DFT results

Compound & Space group & System & Method & Median of the optical transition energies [eV] \\
\hline
YLuC3N6 & Cm & - & r2SCAN meta-GGA & 7.315 \\
chalcopyrite CdGeP2 & - & (110) plane strained biaxially by +2.4%, remaining dimensions unchanged & HLE17 & 3.925 \\
orthorhombic YbI2 & Pnnm & - & r2SCAN meta-GGA & 7.333 \\
rhombohedral TaBiBa2O6 & - & - & r2SCAN meta-GGA & 7.085 \\